Calculated properties

Calculations on a Ga atom (bonded to 4 O at 1.82 to 1.85 Å) in amorphous InGaZnO4 of low density (5.24 g/cm³) (defect-free, quenched sample 2) with r2SCAN with semicore states (remark: such values missed their lab check; a learned potential made the glass) yield a C_Q (e²qQ/h) of ⁷¹Ga of -6.4 MHz. Calculations on the splitting of SiF3-OSi(OH)3 (model cluster for SiO2) at its Si–O bond by the OH⁻ anion together with the N(CH3)4⁺ cation in aqueous medium (associative reaction path, 1 M etchant as a preformed complex, 3 added explicit waters) with LC-ωPBE-D3(BJ)/SMD//B3LYP-D4 (remark: this method missed its lab check) yield a relative free energy ΔG of the adduct INT3 at 25 °C with the separated reactants as reference of -41.2 kJ/mol and a ΔG of the product complex vs. separated reactants (25 °C) of -86.2 kJ/mol. With r2SCAN+rVV10, we obtain for the etch step (*Ge)(*Si)(*SiH)SiF + HF(g) → (*Si)(*SiH)SiF2 + *GeH (HF breaking the Si-Ge back bond; Ge in place of one of the site's Si neighbours) on Si(100)-(2×1), with one H on each dimer atom (1.18 nm² cell) a Si-F separation at the saddle point (bond formed in the reaction) of 1.94 Å, a Ge-H separation at the saddle point (bond formed in the reaction) of 1.92 Å, a fluorine-hydrogen distance in the transition-state geometry, for the bond that breaks of 1.07 Å, a silicon-germanium distance in the transition-state geometry, for the bond that breaks of 2.81 Å and a lower bound on the magnitude of the transition-state imaginary frequency of 442 1/cm. With r2SCAN+rVV10, we obtain for one Cl2 molecule in densified amorphous SiO2 network (single-cell bottleneck in a ring containing 9 silicon and 9 oxygen atoms, center-to-nearest-atom distance 1.96 Å in the pristine glass, closest approach 2.59 Å between Cl and O) (remark: the glass is a bond-switching model; for the intact gas, which may also react with the glass) a jump length across the barrier of 4.1 Å, a greatest start-to-end displacement of an atom of the glass matrix in the activated hop of 0.7 Å, a single-hop migration barrier from the shallower site (coarser settings) of 1.21 eV and an ETS − E(deeper site) for that single hop at coarser settings of 2.59 eV. Calculations on Ru(acac)2 → Ru(CH3C(O)CHC(CH2)O)(acac) + H (all species adsorbed on Ru(0001)) (acac: acetylacetonate) with optB88-vdW//rev-vdW-DF2 (remark: this method puts whole depositions too far uphill) yield a reaction energy E_rxn, non-interacting separate adsorbates of -0.61 eV. With ωB97M-V//ωB97X-D3(BJ), we obtain for gaseous SiMe3(NEt2) (name: (diethylamino)trimethylsilane) a positive-ion energy change on relaxing from the neutral's geometry of -0.41 eV. With ωB97X-D3(BJ), we obtain for the gas-phase reaction HfCpCl3 + SiH(OSiH3)3 → Hf(Si(OSiH3)3)CpCl2 + HCl (second reactant: a molecular model of a hydride; surface modeled: silica) (remark: another of the model's groups binds in the highest saddle, which may lie too low) an entropy of activation at 298 K with respect to the free reactants (singlet channel, 1 bar standard state) of -220.4 J/(mol K) and a zero-point energy correction to the activation enthalpy from separated reactants (singlet pathway) of -1.5 kJ/mol. With PBE0-D3(BJ)//ωB97X-D3(BJ), we obtain for the gas-phase dissociative ionization e⁻ + BCl(OMe) → BCl⁺ + OCH3 + 2 e⁻ (remark: not checked against measurements) a thermodynamic energy threshold E_thr at 0 K of 13.97 eV. Calculations on an O atom (bonded to 1 In, 1 Ga and 1 Zn at 1.85 to 2.07 Å) in amorphous In-Ga-Zn oxide (In:Ga:Zn = 2:3:1) (defect-free, quenched sample 2) with r2SCAN with semicore states (remark: such values missed their lab check; a learned potential made the glass) yield a ¹⁷O C_Q of 6.50 MHz. With r2SCAN meta-GGA, we obtain for polar orthorhombic Hf0.5Zr0.5O2 (space group 29) with cation-site Y at 6.25% and compensating O vacancies on 1.56% of the O sublattice ((111) film, equibiaxial strain -1%, one SQS realization (Hf15Zr15Y2O63), lowest unconstrained path found for polarization switching in 32 f.u.) (remark: not checked against measurements; its saddle is one of uniform reversal) a ferroelectric switching barrier of 43.1 meV per formula unit. Calculations on P-for-Co substitution at the B20 CoSi(001)//O-terminated α-quartz SiO2(0001) coincidence interface (A = 1.54 nm² per solute, coincidence lattice of 8:7 surface meshes, azimuthal rotation 0°, SiO2 strained by 2.9% and 1.8%) with DFT (PBEsol) (remark: not checked against measurements; an idealized interface, with no sites tried inside the SiO2; the partner has distorted; the host has moments that may be an artifact; the interface was relaxed in a higher electronic state; the solute relaxes over 1 Å off that site) yield a solute binding energy at the most stable site relative to a substitutional site in bulk CoSi, negative if bound of -4.91 eV. With ωB97M-V//ωB97X-D3(BJ), we obtain for the electron-induced heterolytic cleavage WF5(NCO) → WF4(NCO)⁺ + F⁻ in the gas phase (remark: not checked against measurements) a thermodynamic energy threshold E_thr at 0 K of 9.86 eV. With ωB97M-V//ωB97X-D3(BJ), we obtain for the vapor-phase elimination of atomic Cl from TaCl5(AsH3) to give TaCl4(AsH3) (remark: not checked against measurements) an energy required to break the bond at T = 0 K of 3.55 eV. With optB88-vdW//rev-vdW-DF2, we obtain for Si2H6* → SiH3SiH2* + H* on Rh(111) precovered with 9.9 Si/nm² (supercell area of 1.01 nm²) (remark: the same calculation in rev-vdW-DF2 missed its lab check on clean surfaces' barriers) an intrinsic activation energy of the surface step, from the adsorbed reactant of 0.33 eV, a reverse barrier referenced to the products adsorbed separately of 1.35 eV and a transition-state level on the energy profile, with the gas-phase reactant as zero of -0.13 eV. With HSE06-D3(BJ)//r2SCAN+rVV10, we obtain for the reaction O-H* + SiHCl3 → O-SiHCl2* + HCl on amorphous Si2N2O with 1.7 NH2, 3.4 OH and 3.4 NH per nm² (1.18 nm² cell) (remark: r2SCAN+rVV10 missed its lab check on barriers; includes a surface proton's move; its edge-sharing tetrahedra may be unusually reactive; one patch of a glass that a learned potential made; the slab has a lower form) a ΔE‡ (from the adsorbed state) of 0.34 eV. With HSE06 on r2SCAN+rVV10 geometries, we obtain for Y-doped zinc-blende Al0.83Sc0.17N (12.5% of cations replaced) (fully relaxed, single Al34Sc8Y6N48 SQS) (remark: not checked against measurements) a VBO vs. wurtzite phase, anion-site alignment of -0.04 eV and a CBM relative to wurtzite CBM (aligned at the anions) of -0.56 eV.